compound	space group	system	functional	remark	lowest plasmon energy ħω_p (highest-conductivity or averaged polarization) [eV]
tetragonal LiMgIn	I4mm	-	r2SCAN, for the best-conducting or the mean polarisation	-	11.27
orthorhombic Li2MgPb3	Cmmm	-	r2SCAN, for the best-conducting or the mean polarisation	-	3.16
monoclinic MgHf3S6	C2/m	wavelength: 633, thickness: 10	PBEsol, for the best-conducting or the mean polarisation	-	1.53
cubic LuYRh2	Fm-3m	wavelength: 633, thickness: 10	r2SCAN, for the best-conducting or the mean polarisation	above a zero of ε1 at 2.55 eV that is too damped to count	10.99
orthorhombic Cu4Te4I	Immm	-	r2SCAN+rVV10, for the best-conducting or the mean polarisation	-	17.00
trigonal YGeI	P-3m1	-	r2SCAN+rVV10, for the best-conducting or the mean polarisation	-	15.75
Sr2Pd2Al	Fdd2	-	r2SCAN, for the best-conducting or the mean polarisation	-	7.34
rhombohedral LiPt2Ga4	R-3m	-	r2SCAN, for the best-conducting or the mean polarisation	above a zero of ε1 at 2.63 eV that is too damped to count	14.57
orthorhombic ThCoSi2	Cmcm	-	r2SCAN, for the best-conducting or the mean polarisation	-	16.76
orthorhombic ScZrSi4	Amm2	-	r2SCAN, for the best-conducting or the mean polarisation	-	17.88
Li2CaMg2Tl5	P4/mmm	wavelength: 300, thickness: 10	PBEsol, for the best-conducting or the mean polarisation	-	10.21
tetragonal SrNi2Si2	I4/mmm	-	r2SCAN, for the best-conducting or the mean polarisation	above a zero of ε1 at 3.60 eV that is too damped to count	15.14